Simulation summary

| Crystal | Method | Remark | Result |
|---|---|---|---|
| trigonal Te(101̄0) covered by cubic ZrO₂(110) | r2SCAN+rVV10 | - | work of separation 0.52 J/m²; shortest distance across 2.38 Å; interface dipole -0.81 eV |
| Pm-3m TbZn(110) on R-3m Bi2Se3(0001) | r2SCAN+rVV10 | this method failed a lab check: work of separation | work of separation 2.01 J/m² |
| cubic CaF₂(111) covered by rhombohedral ScCl₃(0001) | r2SCAN+rVV10 | - | work of separation 0.25 J/m²; shortest distance across 3.24 Å; interface dipole -0.16 eV |
| SiC(110) (F4̄3m) covered by tetragonal PdS(001) | r2SCAN+rVV10 | - | work of separation 1.91 J/m²; shortest distance across 1.81 Å; interface dipole -0.13 eV |
| anti-ThCr2Si2-type Gd₂BiO₂(001) covered by pyrite CuS₂(100) | r2SCAN+rVV10 | - | work of separation 2.91 J/m²; shortest distance across 2.73 Å; contact potential 1.36 eV |
| hexagonal NbN(101̄1) covered by tetragonal Hf₅Te₄(110) | r2SCAN+rVV10 | - | work of separation 2.34 J/m²; shortest distance across 2.34 Å; contact potential 0.00 eV |
| cubic Mg₂Ge(111) covered by hexagonal AuSn(0001) | r2SCAN+rVV10 | this method failed a lab check: work of separation | work of separation 1.49 J/m² |
| rhombohedral NiTiO₃(0001) covered by α-Al(111) | r2SCAN+rVV10 | this method failed a lab check: work of separation | work of separation 3.69 J/m² |
| tetragonal AlInP₂(100) [zincblende (110)] covered by tetragonal AgInS₂(110) | r2SCAN+rVV10 | - | work of separation 1.70 J/m²; shortest distance across 2.28 Å; interface dipole 0.04 eV |
| orthorhombic BeSiN₂(010) covered by hexagonal Ru(101̄0) | r2SCAN+rVV10 | this method failed a lab check: work of separation | work of separation 2.75 J/m² |
| Pm-3m K3AuO(110) on I4/mmm Ba2ZrS4(001) | r2SCAN+rVV10 | - | work of separation 0.73 J/m²; shortest distance across 2.39 Å; interface dipole -2.81 eV |
| orthorhombic Sb₂S₃(100) covered by α-Al(100) | r2SCAN+rVV10 | this method failed a lab check: work of separation | work of separation 0.94 J/m² |